We ran r²SCAN+U on rhombohedral Ra4CoRe2O12 (radium cobalt rhenium oxide) (R-3m, No. 166) and found that its μ_0M_s is 0.13 T.
When L12 Pd3Y is calculated with DFT-r2SCAN, the NN Y–Pd separation is 2.90 angstrom.
When monoclinic C2La2S (C2/c, No. 15) is calculated with DFT-r2SCAN, the mean atoms-in-molecules (AIM) charge on La is 1.75 e, the mean atoms-in-molecules (AIM) charge on C is -1.03 e and the mean atoms-in-molecules (AIM) charge on S is -1.44 e.
We ran DFT-r2SCAN on orthorhombic La-Zn-In compound LaZn3In (Cmme, No. 67) and found that its ε2^inter(3 eV) is 13 and its ε2^inter(5 eV) is 7.7.